underdense amorphous InGaZnO4 of density 4.75 g/cm³, O atom (neighbours Ga at 1.90 Å (which has 4 O), In at 2.13 Å (5 O), In at 2.23 Å (6 O), In at 2.43 Å (6 O)), lower-energy rearrangement of defect-free quenched sample 8, with a broadening of 1 eV, photon energies calibrated to the peak measured for ZnO
functional: r2SCAN with half a core hole
remark: such values missed their lab check; a learned potential made the glass
onset of the O K-edge absorption (where the cross-section reaches 0.25 Mb): 531.89 eV
centroid of the O K-edge absorption (over 528 to 548 eV): 538.70 eV
peak energy of the O K-edge absorption (1st of 3 peaks): 535.8 eV
peak energy of the O K-edge absorption (2nd of 3 peaks): 540.2 eV
peak energy of the O K-edge absorption (3rd of 3 peaks): 546.1 eV